DFT results

PBEsol run on trigonal CoSb2O6 [#162] (remark: not the ground state) finished: E_form = -1.27 eV atom⁻¹
r²SCAN run on GeScBiTe4 [I-4m2] finished: E_form = -0.48 eV atom⁻¹
r²SCAN run on Ag2GeS2Te [Cmc21] finished: E_form = -0.22 eV atom⁻¹
r²SCAN run on tetragonal Ta3NbMo2 intermetallic [#123] finished: E_form = -0.13 eV atom⁻¹
SevenNet-l3i5 (machine-learned potential) run on monoclinic HfZrTi2Ni4Si4 [#8] (remark: doubtful: it relaxed to a cell whose proportions differ from the given one's by over 8%) finished: E_form = -0.48 eV atom⁻¹
SCAN+rVV10 run on monoclinic indium gallium selenide InGaSe2 [#12] (remark: doubtful: it includes the strain energy of another functional's geometry) finished: E_form = -0.59 eV atom⁻¹
HSE06 run on tetragonal YbZn11 intermetallic [#141] finished: E_form = -0.17 eV atom⁻¹
BEEF-vdW run on tetragonal Sc4CoNi3 intermetallic [#123] (remark: doubtful: it includes the strain energy of another functional's geometry) finished: E_form = -0.47 eV atom⁻¹
PET-OMAD-S (machine-learned potential) run on rhombohedral Cs3Rb2AuBiSb [#160] finished: E_form = -0.45 eV atom⁻¹
r²SCAN run on monoclinic W3Ag2 intermetallic [#12] (remark: doubtful: it includes the strain energy of another functional's geometry) finished: E_form = 0.69 eV atom⁻¹
MACE-MPA-0 (machine-learned potential) run on monoclinic Li2IrI2Br4 [#12] (remark: doubtful: it includes the strain energy of another functional's geometry) finished: E_form = -0.88 eV atom⁻¹
LDA run on orthorhombic V3SiC [#63] (remark: doubtful: it includes the strain energy of another functional's geometry) finished: E_form = -0.62 eV atom⁻¹
PET-MAD-S 1.6 (machine-learned potential) run on ZrNb2V3Ir2 [C2] finished: E_form = -0.43 eV atom⁻¹
PBEsol run on triclinic Sn3SbBi3 [#2] finished: E_form = 0.02 eV atom⁻¹
PET-OMAD-S (machine-learned potential) run on tetragonal Mg2HfZn3 intermetallic [#123] finished: E_form = -0.14 eV atom⁻¹
r²SCAN+SOC run on monoclinic Ca2Pd2Bi intermetallic [#15] (remark: doubtful: it includes the strain energy of another functional's geometry) finished: E_form = -0.77 eV atom⁻¹
optPBE-vdW run on monoclinic GeSeTe [#11], 2D sheet, layer number N = 1 (remark: doubtful: it includes the strain energy of another functional's geometry) finished: E_form = 0.04 eV atom⁻¹
PET-OMAD-S (machine-learned potential) run on monoclinic NaLi3H4Se4 [#3] finished: E_form = -0.62 eV atom⁻¹
r²SCAN run on L12 TiAl3 [#221] finished: E_form = -0.42 eV atom⁻¹ [experiment: TiAl3 (I4/mmm): formation enthalpy = -35 kcal/mol (298 K)]
r²SCAN run on tetragonal Ti5MoCu2 intermetallic [#139] finished: E_form = -0.06 eV atom⁻¹
PET-MAD-S 1.6 (machine-learned potential) run on Ba2RhPdGa [P4/nmm] finished: E_form = -0.60 eV atom⁻¹
MACE-MPA-0 (machine-learned potential) run on tetragonal WPd3Cu2 intermetallic [#123] finished: E_form = -0.10 eV atom⁻¹
rev-vdW-DF2 run on trigonal lithium hafnium bromide Li2HfBr6 [#162], 2D sheet, layer number N = 1 finished: E_form = -1.70 eV atom⁻¹
r²SCAN run on tetragonal Mn5Fe3Co4Sn2Si2 [#121] (remark: doubtful: it includes the strain energy of another functional's geometry) finished: E_form = -0.02 eV atom⁻¹